| compound | symmetry | system | theory | remark | result |
|---|---|---|---|---|---|
| tetragonal Ca3N6W2 | I4/mmm | - | r²SCAN | without LO-TO splitting | ω_max(Γ) 941 cm⁻¹ |
| rhombohedral F6ReSr | R-3 | - | SevenNet-0+D3(BJ) (machine-learned potential) | doubtful: it relaxed to a cell whose proportions differ from the given one's by over 8% | incompressibility 12 GPa |
| CaZnGeH | P4/nmm | - | r²SCAN | - | atomic volume 16 Å3/atom |
| tetragonal LaPSc | I4/mmm | - | vdW-DF-cx | - | softest optical mode frequency at q = 0 (negative if unstable) 91.61 cm⁻¹ |
| monoclinic CdSSe5Zn5 | Cm | - | AM05 | - | ΔEf -0.7 eV per atom |
| monoclinic Cu4GeHg2S8Si | Pm | -0.5% strain applied along the [100] axis | PBEsol | - | atomic volume 19 Å3/atom |
| trigonal SSe5Ti3 | P31m | - | LDA | - | density of states within about 0.4 eV of the Fermi energy 0.384 states/eV per atom |
| rhombohedral Ge7S2SeTe4 | R3m | - | r²SCAN | doubtful: the gap is so narrow that the bands may be inverted | me* 0.25 m_e |